Simulation summary

According to DFT (r2SCAN), NiThN2 (I4/mcm, #140) has a ΔH_f of -1.07 eV/atom. According to r2SCAN+rVV10, NiTiNbSe6 (R3m, #160) has a mass density of 5.86 g/cm³, a decomposition energy (negative if stable) of 37 meV/atom, a cohesive energy of 4.50 eV/atom and a D(E_F) of 0.38 per eV per atom. According to DFT (r2SCAN), BaNiGe(103) surface (Pnma, #62) (no spin) has a WF of 3.04 eV. At the DFT (r2SCAN) level, MgZrCu2Sn2 (P-4m2, #115) shows a ΔH_f of -0.31 eV/atom. According to r2SCAN, MoS2 with 5% WS2, doped with 10^16.8 cm⁻³ Ta, grown at 800 °C with anion share 0.85 and 10^−4 bar of hydrogen, annealed at 675 °C (remark: hydrogen from H2 or its compound with the anion, whichever gives it the lower chemical potential; an upper limit) has a common logarithm of the compensating charge per cubic centimetre of 12. At the DFT (r2SCAN) level, PdZnP (Pnma, #62) shows a ΔH_f of -0.28 eV/atom. At the r2SCAN level, magnesium-doped c-GaN with a doping level of 10^17/cm³, grown in a hydrogen ambient at 10^−2 bar (T_growth = 750 °C, anion share = 1) (remark: hydrogen from H2 or its compound with the anion, whichever gives it the lower chemical potential) shows a Fermi level E_F at T = 300 K of 0.184 eV. At the HSE06 defect energies with mass action level, Nb-doped WS2 (10^19.6 cm⁻³) grown at 600 °C with an anion share of 0 shows a log₁₀ of the hole density in cm⁻³ of 18.48 and a thermodynamic supersaturation of 0.0163 eV.